First-principles data

## MoMnBr5 in C2/c
vdW-DF-C09 results
remark: doubtful
hole mass (harmonic mean over directions): 1.934 m_e

## rhombohedral CdNaI3 in R-3, no. 148, -2% (0001) biaxial strain
PBEsol+D3(BJ) results
hole mass (harmonic mean over directions): 0.921 m_e